Simulation summary

* BaTiP2O8 (P-3m1): LDA (remark: doubtful) directionally averaged hole effective mass (harmonic mean) 2.857 m0
* Mg2Cd2SeTe3 (Amm2): TASK directionally averaged hole effective mass (harmonic mean) 0.452 m0
* MgHgZn2Se4 (R3m): r2SCAN-L directionally averaged hole effective mass (harmonic mean) 0.306 m0
* In2TiCl6 (C2/m): r2SCAN+rVV10 (remark: doubtful) directionally averaged hole effective mass (harmonic mean) 0.742 m0
* SnSi7Ge2 (Cm): HSE06 directionally averaged hole effective mass (harmonic mean) 0.204 m0, alloy formation enthalpy from the Imm2 parent compounds SnGe9 and SnSi9 10.45 meV atom⁻¹
* BiSc3Se6 (Pm): rVV10 (remark: doubtful) directionally averaged hole effective mass (harmonic mean) 1.129 m0
* BaSrMo2O8 (I-4m2): r2SCAN-L (remark: doubtful) directionally averaged hole effective mass (harmonic mean) 2.703 m0
* Sn2Ge2S3Te (Pm): rVV10 directionally averaged hole effective mass (harmonic mean) 0.957 m0, polycrystalline shear modulus in the Voigt-Reuss-Hill approximation 16.23 GPa, polycrystalline Young's modulus (Hill) 40.82 GPa, Γ-point frequency of the computational cell's topmost phonon branch 282.9 cm-1, VRH Poisson's ratio 0.257